We ran TM on ZrSc2Al2 (space group I4/mmm, no. 139) and found that its electronic density of states near the Fermi level (within about 0.2 eV) is 0.949 states/eV per atom. When Sc2HfAlC (space group P4/mmm) is calculated with DFT-HSE06, the electronic density of states near the Fermi level (within about 0.2 eV) is 0.313 states/eV per atom. We ran DFT-r2SCAN on Ti2MoSi6 (space group C222) and found that its electronic density of states near the Fermi level (within about 0.2 eV) is 0.272 states/eV per atom. We ran DFT-PBEsol on Ru5Ta (space group P-62m, no. 189) and found that its electronic density of states near the Fermi level (within about 0.2 eV) is 1.030 states/eV per atom.